{"formula": "isolated neutral Pd–In atom pair", "case": "lowest electronic state found, relative to the separate atoms", "xc": "scalar-relativistic PBE0", "remark": "not checked against measurements", "pair potential V(r) at r = 0.8 Å [eV]": 619.8, "pair potential V(r) at r = 0.9 Å [eV]": 387.4, "pair potential V(r) at r = 1 Å [eV]": 249.6, "pair potential V(r) at r = 1.1 Å [eV]": 162.4, "pair potential V(r) at r = 1.2 Å [eV]": 106.6, "pair potential V(r) at r = 1.3 Å [eV]": 69.39}
{"formula": "isolated neutral Pb–Bi atom pair", "case": "lowest electronic state found, relative to the separate atoms", "xc": "scalar-relativistic MP2", "remark": "not checked against measurements", "pair potential V(r) at r = 0.9 Å [eV]": 721.6, "pair potential V(r) at r = 1 Å [eV]": 456.4, "pair potential V(r) at r = 1.1 Å [eV]": 291.6}
{"formula": "isolated neutral F–Cr atom pair", "case": "lowest electronic state found, relative to the separate atoms", "xc": "scalar-relativistic Hartree-Fock", "remark": "not checked against measurements", "pair potential V(r) at r = 1.5 Å [eV]": -1.473}
{"formula": "an isolated pair of neutral Na and Mn atoms", "case": "lowest electronic state found, relative to the separate atoms", "xc": "scalar-relativistic Hartree-Fock", "remark": "not checked against measurements", "pair potential V(r) at r = 1.6 Å [eV]": 7.507, "pair potential V(r) at r = 1.8 Å [eV]": 4.652, "pair potential V(r) at r = 2 Å [eV]": 2.947, "pair potential V(r) at r = 2.2 Å [eV]": 1.828, "pair potential V(r) at r = 2.4 Å [eV]": 1.081, "pair potential V(r) at r = 2.6 Å [eV]": 0.599}
{"formula": "isolated neutral Ni–Pd atom pair", "case": "lowest electronic state found, relative to the separate atoms", "xc": "scalar-relativistic r²SCAN", "remark": "not checked against measurements", "pair potential V(r) at r = 1.3 Å [eV]": 28.76, "pair potential V(r) at r = 1.4 Å [eV]": 17.02, "pair potential V(r) at r = 1.5 Å [eV]": 9.506, "pair potential V(r) at r = 1.6 Å [eV]": 4.686, "pair potential V(r) at r = 1.8 Å [eV]": -0.181, "pair potential V(r) at r = 2 Å [eV]": -1.912}
{"formula": "isolated neutral Sc–Br atom pair", "case": "lowest electronic state found, relative to the separate atoms", "xc": "scalar-relativistic r²SCAN", "remark": "not checked against measurements", "pair potential V(r) at r = 1.2 Å [eV]": 54.18, "pair potential V(r) at r = 1.3 Å [eV]": 36.52, "pair potential V(r) at r = 1.4 Å [eV]": 23.40, "pair potential V(r) at r = 1.5 Å [eV]": 14.35, "pair potential V(r) at r = 1.6 Å [eV]": 8.070, "pair potential V(r) at r = 1.8 Å [eV]": 0.748}
{"formula": "isolated neutral Co–Sr atom pair", "case": "lowest electronic state found, relative to the separate atoms", "xc": "scalar-relativistic r²SCAN", "remark": "not checked against measurements; r2SCAN's free Co atom has a configuration that isn't the lowest in CCSD(T)", "pair potential V(r) at r = 1.5 Å [eV]": 6.916, "pair potential V(r) at r = 1.6 Å [eV]": 3.661, "pair potential V(r) at r = 1.8 Å [eV]": 0.936, "pair potential V(r) at r = 2 Å [eV]": -0.436, "pair potential V(r) at r = 2.2 Å [eV]": -0.831}
{"formula": "isolated neutral In–W atom pair", "case": "lowest electronic state found, relative to the separate atoms", "xc": "scalar-relativistic CCSD(T)", "remark": "not checked against measurements", "pair potential V(r) at r = 0.45 Å [eV]": 5555.4, "pair potential V(r) at r = 0.9 Å [eV]": 435.4, "pair potential V(r) at r = 1 Å [eV]": 272.9}
{"formula": "an isolated pair of neutral Se and Ag atoms", "case": "lowest electronic state found, relative to the separate atoms", "xc": "scalar-relativistic r²SCAN", "remark": "not checked against measurements", "pair potential V(r) at r = 2.2 Å [eV]": -2.070}
{"formula": "isolated neutral Be–Ag atom pair", "case": "lowest electronic state found, relative to the separate atoms", "xc": "scalar-relativistic LDA", "remark": "not checked against measurements", "pair potential V(r) at r = 0.9 Å [eV]": 52.04, "pair potential V(r) at r = 1 Å [eV]": 31.46, "pair potential V(r) at r = 1.1 Å [eV]": 19.16, "pair potential V(r) at r = 1.2 Å [eV]": 11.59, "pair potential V(r) at r = 1.3 Å [eV]": 6.781, "pair potential V(r) at r = 1.4 Å [eV]": 3.644}
{"formula": "isolated neutral Si–P atom pair", "case": "lowest electronic state found, relative to the separate atoms", "xc": "scalar-relativistic r²SCAN", "remark": "not checked against measurements", "pair potential V(r) at r = 1.5 Å [eV]": 2.746, "pair potential V(r) at r = 1.6 Å [eV]": -0.297, "pair potential V(r) at r = 1.8 Å [eV]": -3.156}
{"formula": "isolated neutral B–Cl atom pair", "case": "lowest electronic state found, relative to the separate atoms", "xc": "scalar-relativistic Hartree-Fock", "remark": "not checked against measurements", "pair potential V(r) at r = 1.3 Å [eV]": 0.642, "pair potential V(r) at r = 1.4 Å [eV]": -1.723}
{"formula": "isolated neutral Ca–Ti atom pair", "case": "lowest electronic state found, relative to the separate atoms", "xc": "scalar-relativistic LDA", "remark": "not checked against measurements", "pair potential V(r) at r = 0.2 Å [eV]": 8447.1, "pair potential V(r) at r = 0.25 Å [eV]": 5348.8, "pair potential V(r) at r = 0.3 Å [eV]": 3511.6, "pair potential V(r) at r = 0.35 Å [eV]": 2392.5, "pair potential V(r) at r = 0.4 Å [eV]": 1673.3, "pair potential V(r) at r = 0.45 Å [eV]": 1204.8}
{"formula": "isolated neutral Y–Au atom pair", "case": "lowest electronic state found, relative to the separate atoms", "xc": "scalar-relativistic MP2", "remark": "not checked against measurements", "pair potential V(r) at r = 1.4 Å [eV]": 40.34, "pair potential V(r) at r = 1.5 Å [eV]": 25.46, "pair potential V(r) at r = 1.6 Å [eV]": 15.66, "pair potential V(r) at r = 1.8 Å [eV]": 4.801, "pair potential V(r) at r = 2 Å [eV]": -0.277, "pair potential V(r) at r = 2.2 Å [eV]": -2.514}
{"formula": "isolated neutral Ca–Kr atom pair", "case": "lowest electronic state found, relative to the separate atoms", "xc": "scalar-relativistic ωB97M-V", "remark": "not checked against measurements", "pair potential V(r) at r = 0.25 Å [eV]": 7862.5, "pair potential V(r) at r = 0.3 Å [eV]": 5139.3, "pair potential V(r) at r = 0.35 Å [eV]": 3564.9, "pair potential V(r) at r = 0.4 Å [eV]": 2552.7, "pair potential V(r) at r = 0.45 Å [eV]": 1802.8, "pair potential V(r) at r = 0.5 Å [eV]": 1307.0}
{"formula": "an isolated pair of neutral Cu and Sr atoms", "case": "lowest electronic state found, relative to the separate atoms", "xc": "scalar-relativistic MP2", "remark": "not checked against measurements; less sure, as one determinant describes the pair poorly", "pair potential V(r) at r = 1.1 Å [eV]": 72.74, "pair potential V(r) at r = 1.2 Å [eV]": 46.57, "pair potential V(r) at r = 1.3 Å [eV]": 29.81, "pair potential V(r) at r = 1.4 Å [eV]": 19.08}
{"formula": "isolated neutral K–V atom pair", "case": "lowest electronic state found, relative to the separate atoms", "xc": "scalar-relativistic MP2", "remark": "not checked against measurements; less sure, as one determinant describes the pair poorly", "pair potential V(r) at r = 2 Å [eV]": 2.026, "pair potential V(r) at r = 2.2 Å [eV]": 1.001, "pair potential V(r) at r = 2.4 Å [eV]": 0.351, "pair potential V(r) at r = 2.6 Å [eV]": -0.053}
{"formula": "an isolated pair of neutral Nb and Lu atoms", "case": "lowest electronic state found, relative to the separate atoms", "xc": "scalar-relativistic r²SCAN", "remark": "not checked against measurements", "pair potential V(r) at r = 0.35 Å [eV]": 9789.7, "pair potential V(r) at r = 0.4 Å [eV]": 6704.2, "pair potential V(r) at r = 0.45 Å [eV]": 4712.2, "pair potential V(r) at r = 0.5 Å [eV]": 3332.6, "pair potential V(r) at r = 0.6 Å [eV]": 1732.5, "pair potential V(r) at r = 0.7 Å [eV]": 977.1}
{"formula": "isolated neutral H–Ru atom pair", "case": "lowest electronic state found, relative to the separate atoms", "xc": "scalar-relativistic r²SCAN", "remark": "not checked against measurements", "pair potential V(r) at r = 0.6 Å [eV]": 58.85, "pair potential V(r) at r = 0.7 Å [eV]": 32.60, "pair potential V(r) at r = 0.8 Å [eV]": 17.99, "pair potential V(r) at r = 0.9 Å [eV]": 9.477, "pair potential V(r) at r = 1 Å [eV]": 4.343, "pair potential V(r) at r = 1.1 Å [eV]": 1.206}
{"formula": "isolated neutral Mg–Tl atom pair", "case": "lowest electronic state found, relative to the separate atoms", "xc": "scalar-relativistic Hartree-Fock", "remark": "not checked against measurements; lacks spin-orbit coupling, which matters here", "pair potential V(r) at r = 1.5 Å [eV]": 17.97, "pair potential V(r) at r = 1.6 Å [eV]": 12.75, "pair potential V(r) at r = 1.8 Å [eV]": 6.647, "pair potential V(r) at r = 2 Å [eV]": 3.636, "pair potential V(r) at r = 2.2 Å [eV]": 1.890, "pair potential V(r) at r = 2.4 Å [eV]": 0.897}
{"formula": "an isolated pair of neutral Mg and I atoms", "case": "lowest electronic state found, relative to the separate atoms", "xc": "scalar-relativistic LDA", "remark": "not checked against measurements", "pair potential V(r) at r = 0.2 Å [eV]": 11123.2, "pair potential V(r) at r = 0.25 Å [eV]": 6859.1, "pair potential V(r) at r = 0.3 Å [eV]": 4566.0, "pair potential V(r) at r = 0.35 Å [eV]": 3178.9, "pair potential V(r) at r = 0.4 Å [eV]": 2249.7, "pair potential V(r) at r = 0.45 Å [eV]": 1626.1}
{"formula": "isolated neutral Co–Ba atom pair", "case": "lowest electronic state found, relative to the separate atoms", "xc": "scalar-relativistic LDA", "remark": "not checked against measurements", "pair potential V(r) at r = 2.2 Å [eV]": -3.233}
{"formula": "an isolated pair of neutral Xe and La atoms", "case": "lowest electronic state found, relative to the separate atoms", "xc": "scalar-relativistic LDA", "remark": "not checked against measurements", "pair potential V(r) at r = 3.75 Å [eV]": -0.116}
{"formula": "isolated neutral V–W atom pair", "case": "lowest electronic state found, relative to the separate atoms", "xc": "scalar-relativistic Hartree-Fock", "remark": "not checked against measurements", "pair potential V(r) at r = 0.7 Å [eV]": 659.1, "pair potential V(r) at r = 0.8 Å [eV]": 374.4, "pair potential V(r) at r = 0.9 Å [eV]": 217.6}
{"formula": "isolated neutral Be–P atom pair", "case": "lowest electronic state found, relative to the separate atoms", "xc": "scalar-relativistic PBE0", "remark": "not checked against measurements", "pair potential V(r) at r = 0.07 Å [eV]": 7856.8, "pair potential V(r) at r = 0.1 Å [eV]": 4682.0, "pair potential V(r) at r = 0.125 Å [eV]": 3294.7, "pair potential V(r) at r = 0.15 Å [eV]": 2436.5, "pair potential V(r) at r = 0.2 Å [eV]": 1484.9, "pair potential V(r) at r = 0.25 Å [eV]": 996.9}
{"formula": "isolated neutral Ar–Tc atom pair", "case": "lowest electronic state found, relative to the separate atoms", "xc": "scalar-relativistic MP2", "remark": "not checked against measurements", "pair potential V(r) at r = 1.3 Å [eV]": 34.43, "pair potential V(r) at r = 1.4 Å [eV]": 23.26, "pair potential V(r) at r = 1.5 Å [eV]": 15.80, "pair potential V(r) at r = 1.6 Å [eV]": 10.78, "pair potential V(r) at r = 1.8 Å [eV]": 5.529, "pair potential V(r) at r = 2 Å [eV]": 2.778}
{"formula": "an isolated pair of neutral S and Ni atoms", "case": "lowest electronic state found, relative to the separate atoms", "xc": "scalar-relativistic Hartree-Fock", "remark": "not checked against measurements", "pair potential V(r) at r = 1.1 Å [eV]": 37.71, "pair potential V(r) at r = 1.2 Å [eV]": 24.94, "pair potential V(r) at r = 1.3 Å [eV]": 16.32, "pair potential V(r) at r = 1.4 Å [eV]": 10.54, "pair potential V(r) at r = 1.5 Å [eV]": 6.601, "pair potential V(r) at r = 1.6 Å [eV]": 3.934}
{"formula": "isolated neutral Ar–Zr atom pair", "case": "lowest electronic state found, relative to the separate atoms", "xc": "scalar-relativistic MP2", "remark": "not checked against measurements", "pair potential V(r) at r = 1.4 Å [eV]": 28.93, "pair potential V(r) at r = 1.5 Å [eV]": 20.20, "pair potential V(r) at r = 1.6 Å [eV]": 14.13, "pair potential V(r) at r = 1.8 Å [eV]": 6.693, "pair potential V(r) at r = 2 Å [eV]": 3.166, "pair potential V(r) at r = 2.2 Å [eV]": 1.571}
{"formula": "isolated neutral C–Br atom pair", "case": "lowest electronic state found, relative to the separate atoms", "xc": "scalar-relativistic CCSD(T)", "remark": "not checked against measurements", "pair potential V(r) at r = 0.125 Å [eV]": 9936.8, "pair potential V(r) at r = 0.15 Å [eV]": 7158.0, "pair potential V(r) at r = 0.2 Å [eV]": 4099.3, "pair potential V(r) at r = 0.25 Å [eV]": 2613.1, "pair potential V(r) at r = 0.3 Å [eV]": 1792.6, "pair potential V(r) at r = 0.35 Å [eV]": 1246.4}
{"formula": "isolated neutral B–Cd atom pair", "case": "lowest electronic state found, relative to the separate atoms", "xc": "scalar-relativistic PBE0", "remark": "not checked against measurements", "pair potential V(r) at r = 0.125 Å [eV]": 10926.0, "pair potential V(r) at r = 0.15 Å [eV]": 7946.7, "pair potential V(r) at r = 0.2 Å [eV]": 4703.7, "pair potential V(r) at r = 0.25 Å [eV]": 2975.9, "pair potential V(r) at r = 0.3 Å [eV]": 1955.8, "pair potential V(r) at r = 0.35 Å [eV]": 1335.7}
{"formula": "isolated neutral Ru–Ag atom pair", "case": "lowest electronic state found, relative to the separate atoms", "xc": "scalar-relativistic Hartree-Fock", "remark": "not checked against measurements", "pair potential V(r) at r = 0.35 Å [eV]": 8253.5, "pair potential V(r) at r = 0.4 Å [eV]": 5652.8, "pair potential V(r) at r = 0.45 Å [eV]": 4031.1, "pair potential V(r) at r = 0.5 Å [eV]": 2976.3, "pair potential V(r) at r = 0.6 Å [eV]": 1703.6, "pair potential V(r) at r = 0.7 Å [eV]": 987.2}
{"formula": "an isolated pair of neutral He and Ru atoms", "case": "lowest electronic state found, relative to the separate atoms", "xc": "scalar-relativistic LDA", "remark": "not checked against measurements", "pair potential V(r) at r = 0.07 Å [eV]": 10361.2, "pair potential V(r) at r = 0.1 Å [eV]": 6032.7, "pair potential V(r) at r = 0.125 Å [eV]": 4166.0, "pair potential V(r) at r = 0.15 Å [eV]": 3017.0, "pair potential V(r) at r = 0.2 Å [eV]": 1764.3, "pair potential V(r) at r = 0.25 Å [eV]": 1145.6}